Simulation summary

Within WC, the point defect Cd_Sn in Ca₂SnO₄ (calcium tin oxide) (space group Pbam) (1 in every 4 substituted) (remark: doubtful: the moment doesn't fit the electron count, so bands are partly filled on this k-mesh) is found to have a net spin magnetic moment per cell of 1.507 Bohr magnetons and a largest single-site spin moment (m_max) of 0.217 Bohr magnetons. The point defect Cl_O (2-fold site) in SrV₃O₇ (strontium vanadium oxide) (space group Pmmn) (dopant: Cl, 3.57%) was studied in GGA-PBEsol, where its net spin magnetic moment per cell equals 13 Bohr magnetons and its largest single-site spin moment (m_max) equals 1.593 Bohr magnetons. The neutral point defect v_Au in CrAuSe₄ (chromium gold selenide) (space group P2/m) (24-atom supercell) was studied in BEEF-vdW (remark: doubtful), where its net spin magnetic moment per cell equals 0.000 Bohr magnetons and its largest single-site spin moment (m_max) equals 2.961 Bohr magnetons. Within r²SCAN, Nb2Sb12Te21 (space group P1) (close pair) is found to have a net spin magnetic moment per cell of 2 Bohr magnetons and a largest single-site spin moment (m_max) of 0.832 Bohr magnetons. Within HSE, V substituting for W in WO3 (space group P4/nmm) (1 in 8) (remark: doubtful) is found to have a net spin magnetic moment per cell of 0.500 Bohr magnetons and a largest single-site spin moment (m_max) of 0.098 Bohr magnetons. The neutral point defect v_Ba (6-fold site) in Ba₂S₄Si (space group Ama2) (28-atom supercell) was studied in rVV10, where its net spin magnetic moment per cell equals 2 Bohr magnetons and its largest single-site spin moment (m_max) equals 0.275 Bohr magnetons. Within GGA-PBEsol, Ag substituting for Ga in rhombohedral LaGaO3 (space group R-3c) (1 in 8) is found to have a net spin magnetic moment per cell of 2 Bohr magnetons and a largest single-site spin moment (m_max) of 0.733 Bohr magnetons. A neutral Se vacancy in Na2FeSe2 (space group Ibam) (30-atom cell) was studied in vdW-DF2 (remark: not the ground state), where its net spin magnetic moment per cell equals 22 Bohr magnetons and its largest single-site spin moment (m_max) equals 3.292 Bohr magnetons. Within OFR2, the neutral point defect v_Zr in L21 Fe₂SiZr (32-atom supercell) is found to have a net spin magnetic moment per cell of 20 Bohr magnetons and a largest single-site spin moment (m_max) of 2.149 Bohr magnetons. Within OFR2, the neutral point defect Se_Pb (site 2 of 7) in Pb₇Se₄Te₃ (space group Cm) (42-atom supercell) is found to have a net spin magnetic moment per cell of 2 Bohr magnetons and a largest single-site spin moment (m_max) of 0.505 Bohr magnetons. Within r2SCAN+D3(BJ)-ATM, Zr substituting for Y in YCuS2 (space group P21/c) (1 in 8) is found to have a net spin magnetic moment per cell of 1 Bohr magnetons and a largest single-site spin moment (m_max) of 0.504 Bohr magnetons. The point defect P_S (site 1 of 3) in HfPt₂S₃Se₃ (space group P3m1) (1 in every 12 substituted) was studied in DD-r2SCANH (remark: doubtful), where its net spin magnetic moment per cell equals 0.500 Bohr magnetons and its largest single-site spin moment (m_max) equals 0.069 Bohr magnetons.